First-principles data

Mg2SiGePAs3 (space group P1); HSE06; mean Ge–neighbor distance (4 nearest neighbors) 2.409 Å
Sr2MnO3F (space group P4/nmm); HSE12 (remark: not the ground state); electronic density of states near the Fermi level (within about 0.4 eV) 0.000 states/eV per atom; highest spin magnetic moment among all atomic sites 3.427 μ_B
Ag4Cu (space group Cmcm), (1 0 0) face, 7.9 Å film; r2SCAN; mean nearest-neighbour (NN) spacing 2.704 Å; slab thickness d between the centres of the outermost atoms 6.334 Å; minimum nearest-neighbour distance 2.486 Å
ordered PtGe0.5Si0.5 (space group Pmc2_1), neutral Ge vacancy (VGe) (site 1 of 2), 32-atom cell, from the pure elements; PBEsol; ΔE_f 1.2 eV
AgInSe2O8 (space group C2/m), neutral O vacancy (VO) (site 3 of 3), 36-atom cell; HSE06; calculated largest energy gap near the Fermi level 3.020 eV; calculated gap between the highest occupied and lowest unoccupied levels 3.020 eV
NbWMo14 (space group P4/mmm); HISS; electronic density of states near the Fermi level (within about 0.4 eV) 0.376 states/eV per atom
SrFe2P2 (space group I4/mmm), (1 0 1) face, 3.6 Å film; PBEsol+SOC; electronic density of states near the Fermi level (within about 0.2 eV) 0.823 states/eV per atom; highest spin magnetic moment among all atomic sites 1.795 μ_B; largest absolute orbital contribution to an atom's magnetic moment 0.098 μ_B
GaS (space group R-3m), Mo-on-S substitution (MoS), 1 in 14; PBE0; total magnetization of the cell 2 μ_B; highest spin magnetic moment among all atomic sites 1.826 μ_B
NiGaAlO4 (space group Imma), neutral O vacancy (next to 1 Al, 1 Ga and 2 Ni), 28-atom cell; PBEsol (remark: not the ground state; doubtful: the moment doesn't fit the electron count, so bands are partly filled on this k-mesh); total magnetization of the cell 7.872 μ_B; highest spin magnetic moment among all atomic sites 1.545 μ_B
Zr6IrTe2 (space group P31m), neutral antisite Ir on the Te sublattice (IrTe), 27-atom cell; OFR2; electronic density of states near the Fermi level (within about 0.4 eV) 0.834 states/eV per atom
K2NiCl5 (space group I4mm); LDA; highest spin magnetic moment among all atomic sites 0.598 μ_B
ZrNi2Sn (space group P6_3/mmc), (10-10) face, 7.3 Å film; r2SCAN+rVV10; electronic density of states near the Fermi level (within about 0.2 eV) 0.849 states/eV per atom
ZrPdIn5 (space group P4/mmm), neutral interstitial In (In_i), 28-atom cell; HSE06; electronic density of states near the Fermi level (within about 0.4 eV) 0.417 states/eV per atom
AuCu5Sn6 (space group P-3m1); optB88-vdW; ΔH_f 0.0 eV/atom
Ru2ZnAl3 (space group P4/mmm), (1 1 0) face, 8.8 Å film; r2SCAN+SOC; electronic density of states near the Fermi level (within about 0.2 eV) 0.327 states/eV per atom
Sc6ReO12 (space group R-3), neutral Sc vacancy (VSc), 38-atom cell, from the pure elements; PBEsol (remark: doubtful: the cell isn't fully relaxed); ΔE_f 9.5 eV
EuIr2Si2 (space group I4/mmm), (100) surface, 4.1 Å film; PBEsol; electronic density of states near the Fermi level (within about 0.2 eV) 1.182 states/eV per atom; DOS spin polarization near E_F 55.78 %; highest spin magnetic moment among all atomic sites 6.744 μ_B
Ta2VFe3 (space group P6_3/mmc); PET-OMat-S (machine-learned potential); arithmetic mean of the Voigt and Reuss shear moduli 77.31 GPa; modulus of elasticity (Hill average) 203.7 GPa; single-crystal elastic constant C11 320.1 GPa; single-crystal elastic constant C12 138.7 GPa; single-crystal elastic constant C13 115.9 GPa; single-crystal elastic constant C33 298.2 GPa
Ag3CuAl3 (space group I4mm); MACE-MPA-0 (machine-learned potential) (remark: doubtful: it relaxed to a cell whose proportions differ from the given one's by over 8%; without LO-TO splitting); highest phonon wavenumber at q = 0 (without LO–TO splitting) 236 1/cm
UOs2 (space group P63/mmc), (10-10) surface, 14.0 Å film; HSE06; work function Φ 4.0 eV
Co3CuAu4In4 (space group P2/m); r2SCAN; mean atomic volume 19 Å³ per atom
InGaAsSb (space group P222_1), (1 1 0) face, 8.6 Å film; r2SCAN+rVV10+SOC; calculated smallest direct gap 1.115 eV
Ti2Zn3Al3 (space group Pmmm), neutral Zn vacancy (VZn) (next to 6 Al, 4 Ti and 2 Zn), 32-atom cell; optB88-vdW (remark: doubtful: the average over energy may be far from the value at the Fermi level itself, and can even change the other way); electronic density of states near the Fermi level (within about 0.4 eV) 0.414 states/eV per atom
WMo3Se7Te (space group Pm), neutral antisite W on the Mo sublattice (WMo) (next to 6 Se), 24-atom cell; HSE06; calculated largest energy gap near the Fermi level 1.328 eV; calculated gap between the highest occupied and lowest unoccupied levels 1.328 eV
Ti2Pd2InSb (space group Fdd2), neutral Ti vacancy, 24-atom cell; HISS (remark: doubtful); total magnetization of the cell 4 μ_B; highest spin magnetic moment among all atomic sites 1.110 μ_B
Al2SiSe (space group I-42d), As-on-Si substitution (AsSi), 1 in 8; HSE06; substitution energy -0.4 eV
rhombohedral LaGaO3, Mo-on-Ga substitution (MoGa), 1 in 8; PBEsol; total magnetization of the cell 3 μ_B; highest spin magnetic moment among all atomic sites 1.614 μ_B
AuSbTe2 (space group Cmmm), neutral antisite Sb on the Te sublattice (SbTe), 32-atom cell, from the pure elements; AM05 (remark: doubtful: it includes the strain energy of another functional's geometry); ΔE_f -0.1 eV
ZrScIr3In2 (space group Pm); HSE06; electronic density of states near the Fermi level (within about 0.4 eV) 0.492 states/eV per atom
tetragonal CsO2, Rb-on-Cs substitution (RbCs), 1 in 8; r2SCAN; unit-cell edge length a 4.340 Å; c-axis length 7.207 Å; average distance from the dopant site to its 10 nearest neighbors 3.016 Å; ΔV_atom/V_atom -2.013 %
ordered Zr0.625Ti0.375N (space group P2/m), neutral antisite Ti on the Zr sublattice (TiZr) (site 3 of 3), 32-atom cell; r2SCAN; avg. 1NN radial relaxation around the defect (+ outward, − inward) -0.056 Å; maximum displacement of a host atom from its unrelaxed position 0.060 Å
ScPt2Zn (space group P6_3/mmc); optB88-vdW; electronic density of states near the Fermi level (within about 0.4 eV) 0.414 states/eV per atom